Calculations on the Pt_{Si}-F_{i} complex in silicon (charge 0, spin 1/2, about Cs symmetry, nucleus: Si with 4 Si at 2.35 to 2.37 Å, 3.81 Å from the atom with the most spin, mean of 2 alike) with HSE06 (remark: sensitive to the k-mesh) yield an atomic spin population (Voronoi partitioning) of 0.042 electrons, a s contribution to the site's PAW-sphere spin magnetisation of 0.003 electrons, a N_p↑ − N_p↓ in the atom's PAW sphere of 0.009 electrons and an atomic d spin population ρ_d (PAW sphere) of 0.004 electrons.
Calculations on the process Si2H6(g) + e⁻ → Si2H5(g) + H⁺(g) + 2e⁻ with B2GP-PLYP-D3(BJ)//ωB97X-D3(BJ) (remark: not checked against measurements) yield a thermochemical threshold at 0 K of 17.27 eV.
With HSE06 on r²SCAN geometries, we obtain for an H atom (neighbours Zn at 1.69 Å (which has 3 O), Zn at 1.69 Å (3 O); nearest O at 2.68 and 2.79 Å) at an O vacancy holding one H (charge 0; as H on metal; the missing O was bonded to 2 Ga and 2 Zn; nearest metals Zn at 1.9 Å, Zn at 2.0 Å, Ga at 2.4 Å, Ga at 2.4 Å and Zn at 3.1 Å) in a-GaZnO (Ga:Zn = 1:1) (remark: a learned potential made the glass; this form is never the stable one in HSE06) an atomic s spin population ρ_s in the PAW sphere of 0.002 electrons.
With RPBE, we obtain for the Σ37 (43-70)[0001] symmetric tilt grain boundary in hcp Ru (remark: not checked against measurements; the work of separation may be too high; may not be converged; may depend on the cell's size) a work of separation of 5.06 J m-2.
Calculations on the aqueous oxidation of the Si-Si bond of Si(OH)3-SiH3 (a cluster model of silicon) by Cl2 (3 further explicit waters, etchant at 1 mol/L, one-step oxidation) with r²SCAN-D4/SMD//B3LYP-D4 (remark: this method missed its lab check; the change with temperature is unreliable) yield a decadic logarithm of the Eyring–Polanyi rate per bond in s⁻¹ at 80 °C with etchant at 1 mol dm⁻³ of 4.7.
Calculations on the Cu adatom on Al/Cu-terminated D513 Cu2Al3(10-10) (ideal cut, lowest-energy termination) with RPBE + transition-state theory with r²SCAN vibrations (remark: the same calculation in r2SCAN missed its lab check on pure metals' adatoms; its lowest form is Cu on Al's site plus Al adatom; a lower form of the defect may exist; this ideal face wouldn't be stable in equilibrium) yield a log10 D_defect (cm²/s) at 300 °C, ∥ [010] of -8.0, a common logarithm of the surface mass-transport product δD (cm³/s) for diffusion along [010] in stoichiometric material at 100 °C of -23.9, a common logarithm of the surface mass-transport product δD (cm³/s) for diffusion along [010] in stoichiometric material at 300 °C of -18.9 and a common logarithm of the surface mass-transport product δD (cm³/s) for diffusion along [010] in stoichiometric material at 400 °C of -17.6.
With rev-vdW-DF2, we obtain for substitutional Ti on the Mo site with an adjacent H adatom in freestanding single-layer 2H-MoSe2 (remark: the same atoms are lower as another defect; such values missed their lab check) a transition level ε(−1/0) measured from the VBM of 0.51 eV, a transition level ε(−1/0) measured down from the CBM of 0.98 eV and an absolute (0/-1) transition level (vacuum level = 0) of -5.02 eV.
Calculations on the H interstitial at the (6,2) double Shockley stacking fault on the (0001) plane in hexagonal silicon carbide [P6_3mc] (4H polytype, Zhdanov numbers counted towards the Si face, charge +1, relative to its lowest site in the bulk on the polar fault's lower-energy side) with r²SCAN (VASP) (remark: not checked against measurements; a relaxation didn't converge; uncertain by about 0.01 eV from the potential step across the fault) yield a site energy (0.3 Å from the fault's middle towards the cation face, beside 1 C, the lower of its 2 distinct values) of 0.142 eV, a site energy (0.3 Å from the fault's middle towards the cation face, beside 1 C, the higher of its 2 distinct values) of 0.188 eV, a site energy at 0.4 Å from the fault center toward the anion face, next to 1 C of 0.124 eV, a site energy at 2.2 Å from the fault center toward the anion face, next to 1 C of 0.078 eV, a relative energy of the site coordinated by 1 C, 2.8 Å from the fault centre towards the cation-terminated face of 0.207 eV and a site energy at 3.0 Å from the fault center toward the anion face, next to 1 C of 0.064 eV.
Calculations on the gas-phase dissociative electron attachment e⁻ + HfCp(OH) → HfCp⁻ + OH with CCSD(T)//ωB97X-D3(BJ) (remark: not checked against measurements; spin-contaminated) yield a thermochemical threshold at 0 K of 5.25 eV.
With transition-state theory on r²SCAN+rVV10, we obtain for the reaction Hf(NMe2)4 → C8H23HfN4* + H* (by C-H scission; Hf(NMe2)4 = tetrakis(dimethylamido)hafnium) at a full inhibitor layer of pyridine (bound by pyridine → C5H4N* + ½ H2; 4.7 per nm²) on clean W(110) (1.48 nm² cell, gas at 10 Pa) (remark: not checked against measurements; assumes that the H is carried off; the inhibitors move aside, over an unknown barrier; with estimated vibrations) a common logarithm of the net per-site reaction rate in s⁻¹ at 150 °C, competition from other reactions ignored of -23.1, a common logarithm of the net per-site reaction rate in s⁻¹ at 250 °C, competition from other reactions ignored of -20.0 and a common logarithm of the net per-site reaction rate in s⁻¹ at 350 °C, competition from other reactions ignored of -17.9.
Calculations on the H-elimination step cyclo[C(CH2CH3)CH2CH2CHCHCH]* → cyclo[C(CH2CH3)CH2CHCHCHCH]* + H* on an Mo(110) slab with optB88-vdW//rev-vdW-DF2 (remark: the same calculation in rev-vdW-DF2 missed its lab check) yield a forward barrier E_a,fwd, referenced to the adsorbed reactant of 0.20 eV and an apparent activation barrier, referenced to the gas-phase reactant of -2.31 eV.
With detailed balance with unit sticking on optB88-vdW//rev-vdW-DF2, we obtain for Al/Ni-terminated NiAl(110) with adsorbed CH3N(CH3)CH2C(CH3)O (remark: the same calculation in rev-vdW-DF2 missed its lab check on binding energies) a common logarithm of the desorption rate coefficient k_des in s⁻¹ at 200 °C of 3.0, a common logarithm of the desorption rate coefficient k_des in s⁻¹ at 300 °C of 6.0 and a common logarithm of the desorption rate coefficient k_des in s⁻¹ at 400 °C of 8.1.
With HSE06 on r²SCAN geometries, we obtain for an In atom (bonded to 5 O; 3.40 Å from the defect) at an O vacancy holding one H (charge +1; as H on metal; the missing O was bonded to 3 In and 1 Ga; nearest metals Ga at 1.9 Å, In at 2.3 Å, In at 2.4 Å, In at 2.5 Å and In at 3.0 Å) in amorphous InGaZnO4 of low density (5.53 g/cm³) (remark: such values missed their lab check, which had only other elements; a learned potential made the glass) a quadrupole coupling constant C_Q of ¹¹⁵In of -299 MHz.
With rev-vdW-DF2 on r²SCAN+rVV10 geometries, we obtain for one H2 molecule in hydrogenated amorphous silicon carbonitride (SiCN:H) with 21% H (modelled as Si46N32C26H28) (remark: not checked against measurements; the glass is a bond-switching model; for the intact gas, which may also react with the glass) a median of E_TS − E_gas for permeation over 5 cells (TS: highest point of the easiest path through the glass, gas: free-gas reference state) of 0.93 eV and a median E_a for diffusion (highest transition state on the easiest route through the glass vs. the most stable site, n = 5 cells) of 1.04 eV.
Calculations on the band of the Si-O stretch of OH bonded to Si (mixed with the torsion of OH bonded to Si; motion of the slab's own bonds; 2 modes per cell) at the reacting site after the step O-H* + Hf(NEtMe)4 → O-Hf(NEtMe)3* + HNEtMe on alpha-cristobalite SiO2 (101) surface carrying 4.9 × 10¹⁴ single silanols/cm² (1.6 nm² cell) with rev-vdW-DF2 (remark: not checked against measurements; the product may have lower forms) yield an absolute IR intensity A per cell (E-field perpendicular to the surface) of 51 km/mol.
Calculations on Al_Sn defect in a free-standing 1T-SnS2 monolayer with HSE06 (remark: one charge is never the lowest in HSE06 (negative U); such values missed their lab check) yield a transition level ε(0/+1) measured from the VBM of 1.33 eV, a transition level ε(0/+1) measured down from the CBM of 1.19 eV, an absolute (+1/0) transition level (vacuum level = 0) of -6.11 eV, a transition level ε(−1/0) measured from the VBM of 0.76 eV, a transition level ε(−1/0) measured down from the CBM of 1.76 eV and an absolute (0/-1) transition level (vacuum level = 0) of -6.68 eV.
Calculations on the electron-attachment-induced cleavage of vapor-phase BOF into neutral BO and the atomic fluorine anion with CCSD(T)//ωB97X-D3(BJ) (remark: not checked against measurements) yield a thermochemical threshold at 0 K of 3.50 eV.
With RPBE//rev-vdW-DF2, we obtain for the dissociation step CCCC(ad) → CCC(ad) + C(ad) on RhSi(011) with silicon termination (MnP-type unit cell with b < a < c) a forward barrier E_a,fwd, referenced to the adsorbed reactant of 2.23 eV.
Calculations on the process TiF2(OH)(g) + e⁻ → TiF(OH)(g) + F⁺(g) + 2e⁻ with CCSD(T)//ωB97X-D3(BJ) (remark: not checked against measurements) yield a thermochemical threshold at 0 K of 23.81 eV.
With scalar-relativistic r²SCAN, we obtain for the Ni–Ag pair (neutral atoms, isolated) (lowest electronic state found, spin-unrestricted) a ⟨S**2⟩ at r = 2.2 Å of 0.81.
With r²SCAN ΔSCF, we obtain for the C_{Al}-C_{O} complex in alpha-alumina [R-3c] (charge -3, atom: C with 1 C at 1.25 Å and 3 Al at 1.96 to 2.11 Å, part of the defect) (remark: such values missed their lab check) an initial-state term of ΔE_B(C 1s) (reference: C on the Al site, defect charge +1) of -10.66 eV.
Calculations on the reaction HfCl4 → HfCl3* + Cl* at a full inhibitor layer of ethanol (bound by EtOH → C2H5O* + ½ H2; 4.7 per nm²), less one molecule per cell, on clean Cu(111) (1.48 nm² cell, gas at 10 Pa) with transition-state theory on rev-vdW-DF2//r²SCAN+rVV10 (remark: not checked against measurements; includes a rearrangement of the surface; the inhibitors move aside, over an unknown barrier; with estimated vibrations) yield an Arrhenius activation energy at 250 °C, relative to the adsorbed state of 0.45 eV, a common logarithm of the forward reaction rate coefficient (per second, from the adsorbed state) at 250 °C of 8.8 and a log10 of the site-normalised forward rate (s⁻¹) at 250 °C, reverse step neglected of 4.1.
Calculations on the reaction Mo(CO)6 → Mo(CO)5* + CO at a full inhibitor layer of butanoic acid (bound by nPrCOOH + NH2* → C4H7O2* + NH3; 4.3 per nm²) on amorphous Si3N4 with surface densities of 4.3 NH2 and 4.3 NH per nm² (1.16 nm² cell, gas at 10 Pa) with transition-state theory on ωB97M-V//r²SCAN+rVV10 (remark: not checked against measurements; its edge-sharing tetrahedra may be unusually reactive; one patch of a glass that a learned potential made; the slab has a lower form; with estimated vibrations) yield a common logarithm of the net per-site reaction rate in s⁻¹ at 150 °C, competition from other reactions ignored of -21.7, a common logarithm of the net per-site reaction rate in s⁻¹ at 250 °C, competition from other reactions ignored of -17.6 and a common logarithm of the net per-site reaction rate in s⁻¹ at 350 °C, competition from other reactions ignored of -14.8.
Calculations on adsorbed NH2 on the Al/Sc-terminated (111) surface of Al3Sc (1.16 nm² cell) with optB88-vdW//rev-vdW-DF2 (remark: not checked against measurements) yield an E_f per adsorbate at 11.2 nm⁻² (average, referenced to NH3(g) and H2(g)) of -0.74 eV and an E_f per adsorbate at 12.1 nm⁻² (average, referenced to NH3(g) and H2(g)) of -0.61 eV.
With optB88-vdW//rev-vdW-DF2, we obtain for CH3OH(ads) → CH3O(ads) + H(ads) on IrAl(110) with mixed Al/Ir termination (remark: not checked against measurements) an energy change of the surface reaction, each species adsorbed on its own of -0.69 eV.
Calculations on the reaction AlCH3(g) → AlCH3* (adsorption of a growth species) on bare AlN (11-20) surface (1.07 nm² cell) with r²SCAN+rVV10 (remark: its k-points omit Γ, so the gap may be too wide) yield a highest occupied level of the slab (before adsorption, relative to vacuum) of -6.05 eV, a lowest unoccupied level of the slab (before adsorption, relative to vacuum) of -2.03 eV, a highest occupied level of the slab (with the molecule adsorbed, relative to vacuum) of -4.94 eV and a lowest unoccupied level of the slab (with the molecule adsorbed, relative to vacuum) of -2.21 eV.
With PBEsol ΔSCF on r²SCAN+rVV10 geometries, we obtain for an S atom (in C2H5S; bonded to C, and to Ti of the surface; accepting an H bond from O) of the adsorbed product of the step OH* + EtSH → SEt* + H2O on TiO2(001) (anatase, hydroxylated, terminal OH at 4.7 nm⁻²) (coverage 0.78 per nm²) (remark: its lab check passed, but had no case like this; the real surface's full reconstruction is left out; the product may have lower forms) a S 2p3/2 binding energy (referenced to the vacuum level of the adsorbate-free surface, calibrated to one measured line) of 167.14 eV.
With HSE06, we obtain for the Ti_{Hf} defect in o-hafnium oxide [Pca2_1] (in its lowest form at each charge) (remark: not checked against measurements) a V_rel (q = -2, E_F = VBM) of 4.1 Å^3 and a relaxation volume for q = -2, E_F at the CBM of 1.3 Å^3.
With harmonic transition-state theory on RPBE//rev-vdW-DF2, we obtain for the decomposition of adsorbed Co(CO)(NO) to adsorbed Co(NO) and CO over Co/Si-terminated CoSi(100) with 15.4 preadsorbed silicon atoms per square nanometer (1.17 nm² cell) (remark: the surface itself rearranges; the layer rearranges into a higher form than its reference, and a lower one may exist) a log10 of the forward rate coefficient in s⁻¹ at 200 °C of 7.6, a log10 of the forward rate coefficient in s⁻¹ at 300 °C of 9.0 and a log10 of the forward rate coefficient in s⁻¹ at 400 °C of 10.0.
With r²SCAN with HSE06 band edges, we obtain for the As_{O} defect in hafnon (hafnium silicate) (remark: a charge may not be stable; the host's gap may be too narrow; this method missed its lab check) a transition level ε(+1/+2) measured from the VBM of 2.74 eV and a transition level ε(+1/+2) measured down from the CBM of 4.51 eV.
With harmonic transition-state theory on r²SCAN+rVV10//rev-vdW-DF2, we obtain for the decomposition of adsorbed SiBrCl to adsorbed SiBr and adsorbed Cl on silicon-terminated TiSi(210) (indexed with b < c < a) (remark: the same calculation in rev-vdW-DF2 missed its lab check on barriers) a log10 of the forward rate coefficient in s⁻¹ at 200 °C of 10.3, a log10 of the forward rate coefficient in s⁻¹ at 300 °C of 10.8, a log10 of the forward rate coefficient in s⁻¹ at 400 °C of 11.1 and a lg(k_rev/s⁻¹) at 300 °C, site-normalised, unit coverages of 10.9.
Calculations on the V_{O}-H_{i} complex in alpha-quartz germanium dioxide [P3_121] (charge 0, spin 1/2, about C1 symmetry, nucleus: Ge with 3 O at 1.79 to 1.81 Å, with the most spin) with HSE06 (remark: this charge is never the stable one; the isotropic part lacks core polarization) yield a smallest-magnitude principal value of the ⁷³Ge hyperfine tensor of -666 MHz, a germanium-73 hyperfine tensor eigenvalue with the middle absolute value of -667 MHz and a largest-magnitude principal value of the ⁷³Ge hyperfine tensor of -704 MHz.